DFT results

SCAN gives CsBrF₂ (R-3m) (remark: doubtful) a hole conductivity effective mass (directional harmonic mean) of 3.551 m0.
rev-vdW-DF2 predicts that PtSSe (P6₃mc) (remark: doubtful: the gap is so narrow that the bands may be inverted) has a hole conductivity effective mass (directional harmonic mean) of 0.805 m0.